Computed values

When BaSr2NiS2O2 (space group P1) is calculated with GAM (remark: doubtful: it includes the strain energy of another functional's geometry), the energy relative to the composition-weighted average of BaSr2NiO4 and BaSr2NiS4 in their C2/c forms is 41.70 meV atom⁻¹.